Task: estimate the r2SCAN, against HSE06's band edges result for an interstitial hydrogen atom (H(i)) in Be4CdTe5 (I-4m2, tetragonal).
Answer: defect's donor level, below the conduction-band bottom 1.82 eV, defect's acceptor level, above the valence-band top 0.68 eV, defect's deepest level, from the nearer band edge 0.68 eV and formation energy of interstitial H⁺ at the valence-band top, from H2 gas 1.43 eV